Computed values

HSE06 ΔSCF predicts that an O atom (bonded to 1 Ga at 1.83 Å, 1 Al at 1.84 Å and 1 Cu at 1.91 Å; bonded to the added Cu; 0.7 Å into the amorphous InGaZnO4 from the interface) at Cu on Ga's site with added H (charge 0; spin moment 1 μB; 1.5 Å into the amorphous InGaZnO4 from the interface) in a stack of Al2O3 on InGaZnO4 (both amorphous) (remark: atoms' shifts narrowly missed their lab check; one small model of the interface; the mean of any spin-split line; includes a wider rearrangement of the stack) has an O 1s CLS vs. mean BE inside defect-free a-InGaZnO4 of 0.19 eV.